Calculated properties

compound  system  theory  remark  result
tetragonal (P42/nmc) ZrO2 with Mn on 9.38% of the cation sites and compensating vacancies on 4.69% of the O sites  stress-free, one quasi-random Zr29Mn3O61 cell  r2SCAN+rVV10  an electronic state is unsure  crystallographic density 5.915 g/cc; effective IR-active phonon frequency 224 1/cm
substitutional Co at a site 2.2 Å below the Ir(111) surface  -  RPBE on rescaled rev-vdW-DF2 geometries  the same calculation in rev-vdW-DF2 missed its lab check on pure metals; its moment differs between functionals, so its structure may too  ΔE_subst with ferromagnetic Co(s) as source and Ir(s) as sink -0.10 eV; energy of segregation from the corresponding site 4.4 Å deep to this site (negative if favorable) -0.25 eV
Ca-substituted perovskite BaTiO3 (4 Ca on Ba sites per 8 formula units)  one quasi-random cell, stress-free  HSE06 on r2SCAN+rVV10 geometries  not checked against measurements; the perovskite cell's tilts and polarity may come from its cation order  ΔE vs. 0.5 BaTiO3 (perovskite) + 0.5 CaTiO3 (perovskite) 132.6 meV per formula unit
clean NiAl(110) surface  surface Al atom (bonded to 6 Ni and 4 Al, and to Cl of the adsorbate; 0.1 Å above the adsorbate-free surface's top heavy atom) beside intact adsorbed MoOCl4, coverage 1.08 per nm²  PBEsol ΔSCF on r2SCAN+rVV10 geometries  its lab check passed, but had no case like this; may be in another magnetic state; at best metastable, as a reacted form is lower  ΔBE(Al 2p3/2) vs. the substrate peak 0.38 eV